Simulation summary

compound & space group & system & method & remark & result \\
\hline
cubic Cu (copper) & Fm-3m & interstitial boron atom paired with a substitutional phosphorus atom on the copper site, 108-site cell, 1.86 Å separation, no common host neighbours, B with 5 Cu neighbours & r²SCAN & not checked against measurements; the lone B has another site of nearly the same energy & binding energy Eb (positive values indicate an attractive interaction) 0.435 eV \\
one Pd atom on free-standing monolayer 1H-MoS2 with two neighbouring empty S columns & - & - & r2SCAN+rVV10 & this method missed its lab check & Eb at the lowest-energy site, relative to the free atom (positive = bound) 4.39 eV; saddle-point energy for permeation relative to the free atom -1.81 eV; lowest-energy-site energy with respect to bulk palladium 0.04 eV; energy change on moving one Pd atom from the bulk to the transition state for crossing the sheet 2.63 eV; energy relative to an adatom on the pristine sheet at its deepest site -1.74 eV; energy relative to an adatom on the pristine sheet at the transition state for passing through 0.84 eV \\
one Rh atom on free-standing pristine monolayer 1H-MoS2, at 2% biaxial tension & - & - & r2SCAN+rVV10 & this method missed its lab check & Eb at the lowest-energy site, relative to the free atom (positive = bound) 3.09 eV; saddle-point energy for permeation relative to the free atom -0.18 eV; lowest-energy-site energy with respect to bulk rhodium 2.69 eV; energy change on moving one Rh atom from the bulk to the transition state for crossing the sheet 5.61 eV \\
single Ru atom on defective monolayer h-BN (free-standing, single N vacancy) & - & - & HSE06+rVV10 on r2SCAN+rVV10 geometries & the same calculation in r2SCAN+rVV10 missed its lab check & Eb at the lowest-energy site, relative to the free atom (positive = bound) 5.98 eV; saddle-point energy for permeation relative to the free atom -1.92 eV; energy relative to an adatom on the pristine sheet at its deepest site -5.17 eV; energy relative to an adatom on the pristine sheet at the transition state for passing through -1.12 eV \\
single Pd atom on freestanding monolayer h-BN with a divacancy & - & - & rev-vdW-DF2 on r2SCAN+rVV10 geometries & the same calculation in r2SCAN+rVV10 missed its lab check & Eb at the lowest-energy site, relative to the free atom (positive = bound) 5.86 eV; saddle-point energy for permeation relative to the free atom -5.07 eV; energy relative to an adatom on the pristine sheet at its deepest site -4.75 eV; energy relative to an adatom on the pristine sheet at the transition state for passing through -3.96 eV \\
one rhodium atom on free-standing monolayer 1H-MoSe2 with a vacancy of one molybdenum and all its six selenium neighbours & - & - & HSE06+rVV10 on r2SCAN+rVV10 geometries & the same calculation in r2SCAN+rVV10 missed its lab check; includes a lasting relaxation of the sheet; the empty opening is metastable & Eb at the lowest-energy site, relative to the free atom (positive = bound) 6.26 eV; energy relative to an adatom on the pristine sheet at its deepest site -3.84 eV \\
V adatom on free-standing graphene with a hexavacancy (one six-membered ring missing) whose 6 rim atoms are replaced by O & - & - & HSE06+rVV10 on r2SCAN+rVV10 geometries & the same calculation in r2SCAN+rVV10 missed its lab check & Eb at the lowest-energy site, relative to the free atom (positive = bound) 2.33 eV; energy relative to an adatom on the pristine sheet at its deepest site -1.57 eV \\
one chromium atom on an unsupported 1T-phase TiS2 monolayer with one sulfur vacancy on the upper side & - & - & rev-vdW-DF2 on r2SCAN+rVV10 geometries & the same calculation in r2SCAN+rVV10 missed its lab check; a site away from the opening is lower & Eb at the lowest-energy site, relative to the free atom (positive = bound) 3.13 eV; energy relative to an adatom on the pristine sheet at its deepest site 0.34 eV \\
Al & Fm-3m & Si-O pair (Si on Al's site and interstitial O), 108-site supercell, 4.41 Å apart, sharing 1 host neighbour, O beside 4 Al & PBEsol on rescaled r2SCAN geometries & not checked against measurements; takes r2SCAN's k-mesh correction, which is too large for this functional & binding energy Eb (positive values indicate an attractive interaction) -0.001 eV \\
one Y atom on free-standing graphene with a divacancy & - & - & RPBE on r2SCAN+rVV10 geometries & the same calculation in r2SCAN+rVV10 missed its lab check & Eb at the lowest-energy site, relative to the free atom (positive = bound) 4.30 eV; saddle-point energy for permeation relative to the free atom -2.14 eV; energy relative to an adatom on the pristine sheet at its deepest site -3.35 eV; energy relative to an adatom on the pristine sheet at the transition state for passing through -1.19 eV \\
lone Zr atom on a substrate-free h-BN monolayer with a four-atom hole left by taking out one B and its three nearest neighbours & - & - & HSE06+rVV10 on r2SCAN+rVV10 geometries & the same calculation in r2SCAN+rVV10 missed its lab check & Eb at the lowest-energy site, relative to the free atom (positive = bound) 3.92 eV; energy relative to an adatom on the pristine sheet at its deepest site -2.81 eV \\
Hf adatom on free-standing graphene with a hexavacancy (one six-membered ring missing) whose 6 rim atoms are replaced by N & - & - & r2SCAN+rVV10 & this method missed its lab check & Eb at the lowest-energy site, relative to the free atom (positive = bound) 8.29 eV; lowest-energy-site energy with respect to bulk hafnium -1.60 eV; energy relative to an adatom on the pristine sheet at its deepest site -6.65 eV \\
NiAl & Pm-3m & Ti-Ti pair (Ti on Al's site), CsCl type structure, 108-site supercell, 2.95 Å apart, on lattice sites 2.86 Å apart, sharing 4 host neighbours & RPBE on rescaled r2SCAN geometries & not checked against measurements & binding energy Eb (positive values indicate an attractive interaction) -0.183 eV \\
one Ti atom on a free-standing pristine TiS2 monolayer with the octahedral 1T structure & - & - & RPBE on r2SCAN+rVV10 geometries & the same calculation in r2SCAN+rVV10 missed its lab check & Eb at the lowest-energy site, relative to the free atom (positive = bound) 5.33 eV; saddle-point energy for permeation relative to the free atom -3.59 eV \\
one In atom on substrate-free monolayer 1H-MoTe2 with one vacant Mo site & - & - & HSE06+rVV10 on r2SCAN+rVV10 geometries & the same calculation in r2SCAN+rVV10 missed its lab check & Eb at the lowest-energy site, relative to the free atom (positive = bound) 4.03 eV; saddle-point energy for permeation relative to the free atom -1.74 eV; energy relative to an adatom on the pristine sheet at its deepest site -2.58 eV; energy relative to an adatom on the pristine sheet at the transition state for passing through -0.29 eV \\
single Mn atom on freestanding 1T-HfS2 monolayer with two S vacancies at nearest sites on opposite faces & - & - & rev-vdW-DF2 on r2SCAN+rVV10 geometries & the same calculation in r2SCAN+rVV10 missed its lab check & Eb at the lowest-energy site, relative to the free atom (positive = bound) 3.01 eV; saddle-point energy for permeation relative to the free atom -1.46 eV; energy relative to an adatom on the pristine sheet at its deepest site -0.45 eV; energy relative to an adatom on the pristine sheet at the transition state for passing through 1.10 eV \\